Calculated properties

| Formula | Method | Remark | log10 of the forward rate constant in s⁻¹ at 200 °C | log10 of the forward rate constant in s⁻¹ at 300 °C | log10 of the forward rate constant in s⁻¹ at 400 °C | log10 k_b (s⁻¹ per site, unit coverages) at 300 °C | log₁₀ of the surface reaction probability per collision from the gas phase at 300 °C |
|---|---|---|---|---|---|---|---|
| *CH3CHCH2 → *CH3CHCH + *H on the Al/Co-terminated CoAl(110) facet | harmonic transition-state theory on r2SCAN+rVV10//rev-vdW-DF2 | the same calculation in rev-vdW-DF2 missed its lab check on barriers; the slab's lower magnetic state isn't used | 11.5 | 11.9 | 12.1 | 8.3 | 0.0 |